First-principles data

formula	space group	functional	result
CaLa3NiPd11	Fmm2, no. 42	r2SCAN	cell volume per atom 17.9 A^3/atom
Y3TiO6	P1, no. 1	r2SCAN+U	ΔE_f -3.69 eV atom⁻¹
HfIrZnAl	F-43m, no. 216	r2SCAN	ΔE_f -0.72 eV atom⁻¹
LaYFe2Rh2GeSi3	P4mm, no. 99	PBEsol	shear modulus μ 87 GPa; Young's modulus E 217 GPa